First-principles data

According to r2SCAN meta-GGA, Al2FeNiRh4 (P4/mmm, tetragonal) has an electronic density of states at the Fermi level N(EF) of 0.22 per eV per atom and a bare electronic specific heat coefficient γ of 4.16 mJ/(mol K²).

At the r2SCAN meta-GGA level, AlGe2Y5 (I4/mcm, tetragonal) shows a resistivity × MFP, worst axis of 60.8 ×10⁻¹⁶ Ω m².

At the HSE06 hybrid DFT level, a random alloy of As1.267Sb0.733Te3 (R-3m) shows a calculated min. direct gap of 0.62 eV and a calculated bowing parameter b of the energy gap of 0.21 eV.

At the HSE06 hybrid DFT level, a Si–H defect pair (Si_Al–H_i) in rhombohedral perovskite lanthanum aluminium oxide shows a binding energy for n-type limit, EF = Ec (energy released on pairing) of 0.23 eV.

According to r2SCAN + spin-orbit coupling, Cl6CrPbRb (P312, trigonal) has a Cr orbital moment for magnetization along [0 0.07 1] of -0.019 μB.

According to r2SCAN meta-GGA, Al5CePt (P4/mmm, tetragonal) has a zz component of the Pt electric-field-gradient tensor in its principal axis system of -3.07 ×10²¹ V/m² and an electric field gradient asymmetry η at the platinum nucleus of 0.00.

According to r2SCAN shifted to the HSE06 gap, AgC2K2O6 (C2/m, monoclinic) has a coefficient of direct absorption for 589 nm light of 49 per μm.

At the r2SCAN + spin-orbit coupling level, WCo3 (I4/mmm) shows a W orbital magnetic moment (spin quantization axis along c) of 0.041 μB and a μ_orb of W (spins ∥ a) of 0.015 μB.